Simulation summary

Q: What does LAK on r2SCAN geometries give for an In atom (bonded to 5 O; 3.54 Å from the defect) (the lower in coupling of 2 such) at an O vacancy (charge 0; the missing O was bonded to 3 In and 1 Ga; nearest metals Ga at 1.7 Å, In at 1.9 Å, In at 2.4 Å, In at 2.9 Å and In at 3.5 Å) in amorphous indium gallium zinc oxide with an atomic ratio of In:Ga:Zn = 10:1:1 (remark: such values missed their lab check, which had only other elements; a learned potential made the glass)?
A: The quadrupole coupling C_Q of ¹¹⁵In is -349 MHz.

Q: What does LAK on r2SCAN geometries give for an In atom (bonded to 6 O at 2.11 to 2.38 Å) in non-crystalline In-Ga oxide of metal composition In:Ga = 2:1 (pristine, quenched model 7) (remark: such values missed their lab check, which had only other elements; a learned potential made the glass)?
A: The quadrupole coupling C_Q of ¹¹⁵In is 273 MHz.

Task: estimate the LAK on r2SCAN geometries result for an In atom (with a share of the trapped electrons; neighbours O at 2.14, 2.15, 2.18, 2.24 and 2.39 Å; nearest metal In at 3.11 Å; 1.97 Å from the defect) at an O vacancy with one H 2.8 Å away (charge -1; as H on metal; the missing O was bonded to 4 In; the metals nearest to the vacant site are In at 1.7 Å, In at 2.0 Å, In at 2.2 Å, In at 2.4 Å and Ga at 3.4 Å) in amorphous indium gallium zinc oxide with an atomic ratio of In:Ga:Zn = 3:2:1 (remark: such values missed their lab check, which had only other elements; a learned potential made the glass; it may ionize in a larger cell; metals trap two of the electrons, and in HSE06 such forms are almost never as stable as charge +1; the sign means little, as η is near 1).
Answer: quadrupole coupling C_Q of ¹¹⁵In -168 MHz and field-gradient asymmetry η 0.92

Task: estimate the HSE06 on r2SCAN geometries result for an In atom (bonded to 5 O; to 6 O without the defect; 3.61 Å from the defect) at interstitial H (charge -1; as a hydroxyl; nearest metals In at 2.6 Å, In at 2.7 Å, In at 2.7 Å, In at 3.0 Å and In at 3.1 Å) in non-crystalline In-Zn oxide of metal composition In:Zn = 5:1 (remark: such values missed their lab check, which had only other elements; a learned potential made the glass; it may ionize in a larger cell; metals trap two of the electrons, and in HSE06 such forms are almost never as stable as charge +1; includes a lasting rearrangement of the glass).
Answer: quadrupole coupling C_Q of ¹¹⁵In -270 MHz

Q: What does r2SCAN with semicore states give for an In atom (bonded to 6 O at 2.05 to 2.48 Å) in amorphous In-Ga oxide (In:Ga = 1:5) (defect-free, quenched sample 6) (remark: such values missed their lab check, which had only other elements; a learned potential made the glass)?
A: The quadrupole coupling C_Q of ¹¹⁵In is -251 MHz.

Task: estimate the LAK on r2SCAN geometries result for an In atom (bonded to 6 O; 3.90 Å from the defect) at an O vacancy holding one H (charge +1; as H on metal; the missing O was bonded to 1 In and 2 Ga; nearest metals Ga at 1.8 Å, In at 2.3 Å, Zn at 2.8 Å, Zn at 2.8 Å and Zn at 3.1 Å) in amorphous In-Ga-Zn oxide (In:Ga:Zn = 1:2:1) (remark: such values missed their lab check, which had only other elements; a learned potential made the glass).
Answer: quadrupole coupling C_Q of ¹¹⁵In 146 MHz

Task: estimate the HSE06 on r2SCAN geometries result for an In atom (with a share of the trapped electrons; neighbours O at 2.14, 2.15, 2.16 and 2.25 Å; nearest metal Zn at 2.55 Å; 2.93 Å from the defect) at interstitial H (charge -1; as a hydroxyl; nearest metals Ga at 2.5 Å, In at 2.7 Å, Ga at 2.7 Å, In at 2.9 Å and Ga at 3.1 Å) in amorphous indium gallium zinc oxide with an atomic ratio of In:Ga:Zn = 3:1:1 (remark: such values missed their lab check, which had only other elements; a learned potential made the glass; it may ionize in a larger cell; metals trap two of the electrons, and in HSE06 such forms are almost never as stable as charge +1; includes a lasting rearrangement of the glass).
Answer: quadrupole coupling C_Q of ¹¹⁵In -142 MHz and field-gradient asymmetry η 0.16

Q: What does HSE06 on r2SCAN geometries give for an In atom (bonded to 5 O; to 6 O without the defect; 2.20 Å from the defect) at an O vacancy (charge 0; the missing O was bonded to 4 In; nearest metals In at 1.5 Å, In at 2.2 Å, In at 2.2 Å, In at 2.5 Å and In at 3.7 Å) in non-crystalline In-Ga oxide of metal composition In:Ga = 3:1 (remark: such values missed their lab check, which had only other elements; a learned potential made the glass)?
A: The quadrupole coupling C_Q of ¹¹⁵In is -150 MHz.

Task: estimate the HSE06 on r2SCAN geometries result for an In atom (bonded to 5 O; 2.84 Å from the defect) at interstitial H (charge -1; as H on metal; nearest metals Zn at 1.7 Å, In at 1.8 Å, In at 2.8 Å, In at 2.8 Å and Ga at 3.4 Å) in amorphous indium gallium zinc oxide with an atomic ratio of In:Ga:Zn = 3:1:2 (remark: such values missed their lab check, which had only other elements; a learned potential made the glass; usually not the lowest form at this charge).
Answer: quadrupole coupling C_Q of ¹¹⁵In -358 MHz

Task: estimate the HSE06 on r2SCAN geometries result for an In atom (bonded to 6 O; to 5 O without the defect; 2.58 Å from the defect) at interstitial H (charge +1; as a hydroxyl; nearest metals Ga at 2.4 Å, In at 2.6 Å, In at 2.7 Å, In at 3.0 Å and Ga at 3.1 Å) in amorphous In-Ga oxide (In:Ga = 1:2) (remark: such values missed their lab check, which had only other elements; a learned potential made the glass).
Answer: quadrupole coupling C_Q of ¹¹⁵In 186 MHz

Q: What does LAK on r2SCAN geometries give for an In atom (bonded to 6 O at 2.11 to 2.40 Å) in amorphous In-Zn oxide (In:Zn = 2:1) (defect-free, quenched sample 7) (remark: such values missed their lab check, which had only other elements; a learned potential made the glass)?
A: The quadrupole coupling C_Q of ¹¹⁵In is -140 MHz.

Q: What does HSE06 on r2SCAN geometries give for an In atom (bonded to 5 O; 3.50 Å from the defect) at an O vacancy holding one H (charge -1; as H on metal; the missing O was bonded to 2 In and 2 Zn; nearest metals Zn at 1.7 Å, In at 1.8 Å, Zn at 2.0 Å, In at 2.4 Å and In at 3.5 Å) in amorphous indium gallium zinc oxide with an atomic ratio of In:Ga:Zn = 2:1:3 (remark: such values missed their lab check, which had only other elements; a learned potential made the glass; it may ionize in a larger cell; metals trap two of the electrons, and in HSE06 such forms are almost never as stable as charge +1)?
A: The quadrupole coupling C_Q of ¹¹⁵In is -316 MHz.

Task: estimate the r2SCAN meta-GGA result for an In atom (bonded to 4 O and 1 H; to 5 O without the defect; 2.03 Å from the defect) at an O vacancy holding two H (charge +2; as one H on metal and a hydroxyl; the missing O was bonded to 2 In and 1 Zn; nearest metals Zn at 1.9 Å, In at 2.0 Å, In at 2.0 Å, In at 3.2 Å and Zn at 3.9 Å) in non-crystalline In-Zn oxide of metal composition In:Zn = 1:2 (remark: such values missed their lab check, which had only other elements; a learned potential made the glass).
Answer: quadrupole coupling C_Q of ¹¹⁵In -159 MHz and field-gradient asymmetry η 0.66

Task: estimate the LAK on r2SCAN geometries result for an In atom (bonded to 4 O at 2.02 to 2.09 Å) in amorphous In-Ga-Zn oxide (In:Ga:Zn = 1:3:6) (defect-free, quenched sample 7) (remark: such values missed their lab check, which had only other elements; a learned potential made the glass).
Answer: quadrupole coupling C_Q of ¹¹⁵In -130 MHz

Q: What does LAK on r2SCAN geometries give for an In atom (bonded to 5 O; 2.71 Å from the defect) at interstitial H (charge -1; as a hydroxyl; nearest metals Ga at 2.5 Å, In at 2.5 Å, In at 2.7 Å, In at 2.7 Å and In at 2.8 Å) in amorphous In-Ga oxide (In:Ga = 1:1) (remark: such values missed their lab check, which had only other elements; a learned potential made the glass; it may ionize in a larger cell; metals trap two of the electrons, and in HSE06 such forms are almost never as stable as charge +1; includes a lasting rearrangement of the glass)?
A: The quadrupole coupling C_Q of ¹¹⁵In is 175 MHz.

Task: estimate the LAK on r2SCAN geometries result for an In atom (bonded to 4 O; to 5 O without the defect; 3.27 Å from the defect) at an O vacancy holding one H (charge +1; as H on metal; the missing O was bonded to 3 In; nearest metals In at 2.1 Å, In at 2.3 Å, In at 2.5 Å, Zn at 3.4 Å and In at 3.5 Å) in amorphous In-Ga-Zn oxide (In:Ga:Zn = 5:1:6) (remark: such values missed their lab check, which had only other elements; a learned potential made the glass).
Answer: quadrupole coupling C_Q of ¹¹⁵In -381 MHz

Task: estimate the r2SCAN meta-GGA result for an In atom (bonded to 5 O; to 6 O without the defect; 2.17 Å from the defect) at an O vacancy with one H 2.3 Å away (charge -1; as H on metal; the missing O was bonded to 2 In and 1 Ga; the metals nearest to the vacant site are Ga at 1.4 Å, In at 1.8 Å, In at 2.2 Å, Ga at 3.3 Å and Zn at 3.5 Å) in a-InGaZnO4 cooled at a rate of 3 × 10¹² K/s (remark: such values missed their lab check, which had only other elements; a learned potential made the glass; metals trap two of the electrons, and in HSE06 such forms are almost never as stable as charge +1).
Answer: quadrupole coupling C_Q of ¹¹⁵In -269 MHz and field-gradient asymmetry η 0.76

Task: estimate the LAK on r2SCAN geometries result for an In atom (bonded to 6 O at 2.12 to 2.31 Å) (the higher in coupling of 2 such) in amorphous form of In2O3 (pristine, quenched model 6) (remark: such values missed their lab check, which had only other elements; a learned potential made the glass).
Answer: quadrupole coupling C_Q of ¹¹⁵In 156 MHz

Task: estimate the r2SCAN meta-GGA result for an In atom (bonded to 5 O; 3.57 Å from the defect) at an O vacancy (charge +2; the missing O was bonded to 4 Zn; nearest metals Zn at 1.9 Å, Zn at 2.2 Å, Zn at 2.4 Å, Zn at 2.7 Å and Zn at 2.9 Å) in amorphous indium gallium zinc oxide with an atomic ratio of In:Ga:Zn = 1:1:2 (remark: such values missed their lab check, which had only other elements; a learned potential made the glass).
Answer: quadrupole coupling C_Q of ¹¹⁵In -179 MHz and field-gradient asymmetry η 0.65

Task: estimate the r2SCAN meta-GGA result for an In atom (bonded to 6 O; 3.98 Å from the defect) at interstitial H (charge -1; as H on metal; nearest metals Ga at 1.6 Å, Zn at 1.8 Å, In at 2.5 Å, Zn at 2.7 Å and Ga at 3.1 Å) in amorphous indium gallium zinc oxide with an atomic ratio of In:Ga:Zn = 4:1:1 (remark: such values missed their lab check, which had only other elements; a learned potential made the glass; usually not the lowest form at this charge; includes a lasting rearrangement of the glass).
Answer: quadrupole coupling C_Q of ¹¹⁵In 165 MHz and field-gradient asymmetry η 0.49

Q: What does LAK on r2SCAN geometries give for an In atom (bonded to 6 O; 2.74 Å from the defect) at interstitial H (charge +1; as a hydroxyl; nearest metals Zn at 2.3 Å, Zn at 2.4 Å, In at 2.7 Å, Zn at 2.9 Å and Zn at 3.2 Å) in non-crystalline In-Zn oxide of metal composition In:Zn = 1:3 (remark: such values missed their lab check, which had only other elements; a learned potential made the glass; includes a lasting rearrangement of the glass)?
A: The quadrupole coupling C_Q of ¹¹⁵In is 253 MHz.

Task: estimate the HSE06 on r2SCAN geometries result for an In atom (with a share of the trapped electrons; neighbours O at 2.12, 2.14, 2.21 and 2.33 Å; nearest metal In at 2.91 Å; 1.77 Å from the defect) at an O vacancy (charge 0; the missing O was bonded to 2 In and 1 Ga; nearest metals In at 1.3 Å, In at 1.8 Å, Ga at 2.9 Å, Zn at 3.3 Å and Zn at 3.5 Å) in amorphous indium gallium zinc oxide with an atomic ratio of In:Ga:Zn = 1:3:2 (remark: such values missed their lab check, which had only other elements; a learned potential made the glass).
Answer: quadrupole coupling C_Q of ¹¹⁵In -204 MHz and field-gradient asymmetry η 0.75

Q: What does LAK on r2SCAN geometries give for an In atom (bonded to 5 O; 2.78 Å from the defect) at an O vacancy with one H 2.7 Å away (charge -1; as H on metal; the missing O was bonded to 1 In, 1 Ga and 1 Zn; the metals nearest to the vacant site are Zn at 1.8 Å, In at 1.8 Å, In at 2.8 Å, In at 2.9 Å and Ga at 3.1 Å) in amorphous In-Ga-Zn oxide (In:Ga:Zn = 4:2:3) (remark: such values missed their lab check, which had only other elements; a learned potential made the glass; metals trap two of the electrons, and in HSE06 such forms are almost never as stable as charge +1)?
A: The quadrupole coupling C_Q of ¹¹⁵In is 347 MHz.

Task: estimate the r2SCAN meta-GGA result for an In atom (bonded to 6 O; 3.43 Å from the defect) at interstitial H (charge -1; as H on metal; nearest metals In at 1.9 Å, Ga at 1.9 Å, Zn at 2.6 Å, Ga at 2.8 Å and Zn at 3.1 Å) in amorphous In-Ga-Zn oxide (In:Ga:Zn = 1:4:1) (remark: such values missed their lab check, which had only other elements; a learned potential made the glass; usually not the lowest form at this charge; includes a lasting rearrangement of the glass).
Answer: quadrupole coupling C_Q of ¹¹⁵In 93 MHz and field-gradient asymmetry η 0.56